DFT results

With DFT-HSE06, we obtain for a Si vacancy near the interface of Si2N2O on Si(001) (3.5 Å into the Si from interface 2, at a site bonded to 4 Si) (remark: one site in one model; a nearby site is lower; a lower state of another sort isn't counted; includes a wider rearrangement of the stack; the carrier is trapped on other atoms nearby; not converged with the cell's size; this method missed its lab check) a 0/-1 CTL with respect to the VBM of Si of 0.84 eV, an EC − Et (0/-1, Si) of 0.28 eV, a (0/-1) charge transition level above the a-Si₂N₂O VBM of 2.63 eV and an E_CBM(a-Si₂N₂O) − ε(0/-1) of 2.37 eV.
With DFT-r2SCAN, we obtain for Hf₀.₅Zr₀.₅O₂:(Sc,Cl) in the polar Pca2₁ phase, 6.25% cation-site Sc and 3.12% anion-site Cl (fully relaxed (zero stress), one Hf₁₅Zr₁₅Sc₂O₆₂Cl₂ SQS realization, single ferroelectric domain, Voigt axes 1 ∥ long lattice vector and 3 ∥ P counted from fluorite) (remark: not checked against measurements) a stiffness tensor element c44 of 84 GPa, a stiffness tensor element c55 of 81 GPa and a stiffness tensor element c66 of 118 GPa.
Calculations on the band of the Si-O stretch of OH bonded to La and Si (2 modes per cell) at the reacting site before the step La-O-H* + Hf(NMe2)4 → La-O-Hf(NMe2)3* + HNMe2 (earlier: LaCp3 binds at O-H and loses Cp as CpH, then H2O replaces the grafted group's Cp with OH, releasing CpH (twice)) on α-cristobalite SiO2(101) with 4.9 single silanols per nm² (1.6 nm² cell) with rev-vdW-DF2 (remark: such values missed their lab check in r2SCAN+rVV10; other bonds also changed, which the equation doesn't show) yield an intensity-weighted mean harmonic frequency of 915 1/cm.
Calculations on gaseous Ni(SiCl3)Cl with ωB97M-V//ωB97X-D3(BJ) yield a S–T gap (E_triplet − E_singlet) of 20.5 kJ mol⁻¹.
With DFT (LDA), we obtain for 1L-NbOCl₂ in the NbOI₂-type phase (at +4% strain along the halogen-bridged axis with the other axis held, in a form with no polar shift, on the polar form's lattice) (remark: not checked against measurements) a total energy minus that of the polar form of 1.5 meV per 8-atom cell.
Calculations on the short-circuited Ni/PbZr₀.₅Ti₀.₅O₃/Ni heterostructure (tetragonal P4mm film, all layers (001)-oriented) (film thickness 17 cation planes ending in (Zr,Ti)O₂, alloy treated as ordered, fcc Ni matched to the film, single-domain model with abrupt interfaces) with RPBE on r2SCAN+rVV10 geometries (remark: not checked against measurements; carriers spilled into the film in r2SCAN+rVV10, so barriers and fields reflect a pinned band edge, not the interface) yield an out-of-plane internal field E_int in the film (positive if parallel to the polarization) of -4.4 MV/cm.
With transition-state theory on rev-vdW-DF2//r2SCAN+rVV10, we obtain for the reaction H2(g) → H* + H* (dissociative adsorption) at the two atoms of one dimer (bare As and bare As) on clean InAs(001)(2×4)-β2 (one of the top dimers, in-plane cell area 2.96 nm²) (remark: r2SCAN+rVV10 missed its lab check on barriers) a log10(rate/s⁻¹) per free site from the gas at 1 Torr, 400 °C of -10.5, a log10(rate/s⁻¹) per free site from the gas at 1 Torr, 550 °C of -7.7 and a log10(rate/s⁻¹) per free site from the gas at 1 Torr, 700 °C of -5.8.
Calculations on an Ag substitutional on Mg (AgMg) in MgZn₇Se₈ (F4̄3m) (chemically ordered alloy) with r2SCAN with HSE06 band edges (remark: a further charge may be stable; this method missed its lab check) yield a most positive thermodynamically stable charge state of 0.00 e and a lowest stable defect charge state of -1 e.
Calculations on a Ga atom (with a share of the trapped electrons; neighbours O at 1.86, 1.87 and 2.00 Å; nearest metal Ga at 2.47 Å; 1.52 Å from the defect) at an O vacancy (charge 0; the missing O was bonded to 3 Ga; nearest metals Ga at 1.5 Å, Ga at 1.7 Å, Ga at 2.5 Å, Ga at 3.3 Å and Ga at 3.5 Å) in amorphous oxide with a metal composition of In:Ga:Zn = 1:4:1 with LAK on r2SCAN geometries (remark: such values missed their lab check; a learned potential made the glass) yield a nuclear quadrupole coupling constant C_Q of ⁷¹Ga of 24.2 MHz and an asymmetry parameter η of the electric field gradient tensor of 0.63.
Calculations on an In atom (bonded to 6 O; 3.27 Å from the defect) at interstitial H (charge +1; as a hydroxyl; nearest metals Zn at 2.5 Å, In at 2.5 Å, Ga at 2.7 Å, In at 2.7 Å and In at 2.9 Å) in amorphous In-Ga-Zn oxide (In:Ga:Zn = 2:1:1) with HSE06 on r2SCAN geometries (remark: such values missed their lab check, which had only other elements; a learned potential made the glass; includes a lasting rearrangement of the glass) yield a ¹¹⁵In NQCC (C_Q) of 126 MHz.
With DFT-HSE06, we obtain for the Mg–Ta complex (MgHf–TaHf) in HfZrO₄ (Pc) (ordered phase of the alloy, minimum-energy defect configuration at each q) (remark: not checked against measurements) a trace of the relaxation volume tensor for q = -1, EF at the VBM of -1.8 Å^3, a relaxation volume in charge state -1 with the Fermi level at the conduction band minimum of -3.5 Å^3, a change in formation energy per unit tensile biaxial strain in the (001) plane for charge state -1 with the Fermi level at the valence band maximum of 49 meV/% and a formation energy change per unit tensile strain under [100] uniaxial stress, q = -1, EF at the valence band maximum of 25 meV/%.
Calculations on the reaction Ru(hfac)2(CO)2(g) + BH3(g) → Ru(s) + BH2OC(CF3)(CHC(CF3)(O))(g) + Hhfac(g) + 2 CO(g) (Hhfac: hexafluoroacetylacetone (enol), hfac: hexafluoroacetylacetonate) with ωB97M(2) with measured sublimation enthalpies (remark: the same calculation in ωB97M-V missed its lab check) yield a ΔH_rxn(298 K) of 0.11 eV.
With LAK on r2SCAN geometries, we obtain for an O atom (bonded to 2 In and 1 Ga; 3.45 Å from the defect) at interstitial H (charge -1; as a hydroxyl; nearest metals Ga at 2.4 Å, In at 2.4 Å, In at 2.5 Å, In at 2.7 Å and In at 3.5 Å) in amorphous In-Ga-O with In:Ga = 3:1 (remark: such values missed their lab check; a learned potential made the glass; metals trap two of the electrons, and in HSE06 such forms are almost never as stable as charge +1; includes a lasting rearrangement of the glass) a C_Q (e²qQ/h) of ¹⁷O of 4.93 MHz.
Calculations on the reaction Ni(C2H5)Cl* → Ni(C2H4)Cl* + H* on Al-terminated NiAl(100) with RPBE//rev-vdW-DF2 (remark: this method puts whole depositions too far uphill) yield an energy of reaction with all species adsorbed separately of -0.19 eV.
With PBEsol ΔSCF on r2SCAN+rVV10 geometries, we obtain for a surface Mo atom (bonded to 2 O and 10 Mo, and to O of the adsorbate; 1.0 Å below the adsorbate-free surface's top heavy atom) beside reacted Hf(OtBu)4 (split into C12H27HfO3 (on O) and C4H9O (on Mo)) on Mo(110) slab with a p(2×1) array of O adatoms in threefold-coordinated hollows (½ monolayer) (surface concentration Γ = 0.55 nm⁻²) (remark: its lab check passed, but had no case like this; other products may be lower) a Mo 3d5/2 binding energy (referenced to the Fermi level, calibrated to one measured line) of 228.41 eV and a Mo 3d5/2 core-level shift with respect to the substrate line of 0.52 eV.
With rev-vdW-DF2 + harmonic transition-state theory, we obtain for migration of atomic boron into the Rh(211) stepped surface (1.4 boron atoms nm⁻², surface to subsurface (depth ≤ 2.15 Å), most stable site in each region) (remark: not checked against measurements) a log10 k (k in s⁻¹) at 200 °C of 1.5, a log10 k (k in s⁻¹) at 300 °C of 3.5 and a log10 k (k in s⁻¹) at 400 °C of 4.9.
With LAK ΔSCF on r2SCAN geometries, we obtain for a Zn atom (neighbours O at 1.94, 2.01 and 2.10 Å; H at 1.58 Å; nearest metal Zn at 2.73 Å; 1.58 Å from the defect) at interstitial H (charge -1; as H on metal; nearest metals Zn at 1.6 Å, In at 2.6 Å, Zn at 2.7 Å, Ga at 3.1 Å and Zn at 3.1 Å) in amorphous In-Ga-Zn oxide (In:Ga:Zn = 5:1:6) (remark: not checked against measurements; a learned potential made the glass; usually not the lowest form at this charge; includes a lasting rearrangement of the glass; without the cell's charged background, about 0.2 eV higher per unit of positive charge) a Zn 2p core-level binding energy shift relative to the Zn average in the defect-free film of 0.19 eV.
Calculations on gaseous Co(MeCp)(C4H6) (name: (butadiene)(methylcyclopentadienyl)cobalt) with B2GP-PLYP-D3(BJ)//ωB97X-D3(BJ) (remark: not checked against measurements; the double hybrid and the other functionals disagree; spin-contaminated) yield a vertical ionization energy of 7.99 eV and an AIE of 7.71 eV.
Calculations on the breaking of the Si-O bond in Si(OH)₂F-OH with H₂PO₄⁻ as the aqueous etching species (extra explicit waters: 3, etchant: 1 M, mechanism: associative) with PBE0-D3(BJ)/SMD//B3LYP-D4 (remark: this method missed its lab check; the change with temperature is unreliable) yield a log10 of the pseudo-first-order Eyring rate constant per bond in s⁻¹ at 80 °C and 1 mol/L etchant of 7.4 and a log10 of the pseudo-first-order Eyring rate constant per bond in s⁻¹ at 160 °C and 1 mol/L etchant of 6.6.
With PBE0-D3(BJ)//ωB97X-D3(BJ), we obtain for the gas-phase oxidative addition Ir(EtCp)(CO) + SiH4 → IrH(EtCp)(SiH3)(CO) (remark: the same calculation in ωB97M-V missed its lab check on activation energies; strong spin-orbit coupling is left out) a transition-state enthalpy relative to the separated reactants at 298 K for the triplet pathway of -2.4 kJ mol⁻¹.
With DD-r2SCAN, we obtain for the C–F complex (CSi–FC) in 4H-SiC (P6₃mc) (on a hexagonal Si lattice site and a quasi-cubic C lattice site, total spin moment 0 μB in the +1 charge state and 1 μB in the 0 charge state) (remark: may be a broken-symmetry spin state) a configuration coordinate displacement ΔQ for the +1/0 transition of 4.86 amu^½ Å and a maximum ionic displacement between the +1 and 0 charge states of 0.79 Å.
Calculations on an In atom (with a share of the trapped electrons; neighbours O at 2.13, 2.27, 2.31, 2.34 and 2.49 Å; nearest metal Zn at 2.78 Å; 1.79 Å from the defect) at an O vacancy with one H 2.3 Å away (charge -1; as H on metal; the missing O was bonded to 1 In and 2 Zn; the metals nearest to the vacant site are Zn at 1.5 Å, Zn at 1.6 Å, In at 1.8 Å, In at 3.0 Å and In at 3.7 Å) in amorphous In-Zn-O with In:Zn = 5:1 with DFT-r2SCAN (remark: such values missed their lab check, which had only other elements; a learned potential made the glass; it may ionize in a larger cell; metals trap two of the electrons, and in HSE06 such forms are almost never as stable as charge +1) yield a ¹¹⁵In NQCC (C_Q) of -308 MHz and an asymmetry parameter η of the electric field gradient tensor of 0.19.
With transition-state theory on r2SCAN+rVV10 with PBEsol's prefactor, we obtain for a single Bi adatom at a close-packed step of Nb(110) (remark: this method missed its lab check on barriers; the slab's magnetism may be an artefact) a step-edge diffusion hop rate per path along the lower side of the step at 25 °C of 7000 s⁻¹, a step-edge diffusion hop rate per path along the lower side of the step at 100 °C of 330000 s⁻¹, a step-edge diffusion hop rate per path along the lower side of the step at 250 °C of 2.7e+07 s⁻¹ and a step-edge diffusion hop rate per path along the lower side of the step at 400 °C of 3.1e+08 s⁻¹.
With rev-vdW-DF2, we obtain for SiHCl₂ adsorbate on delta-Ni₂Si(100) indexed with b < a < c, Ni termination, precovered with Cl at 5.7 nm⁻² (1.05 nm² of surface per periodic cell) (remark: the layer rearranges into a higher form than its reference, and a lower one may exist) a net atoms-in-molecules (AIM) charge of the adsorbate of 0.09 e, a ΔΦ (after minus before adsorption) of -0.22 eV and a highest harmonic vibrational frequency of the adsorbate of 1595 1/cm.